compound	symmetry	method	bulk elastic modulus [GPa]
trigonal InAl$_5$AsSb$_5$	P3m1	SevenNet-l3i5 (machine-learned potential)	48
trigonal RbNaGeF$_6$	P312	DFT (PBEsol)	24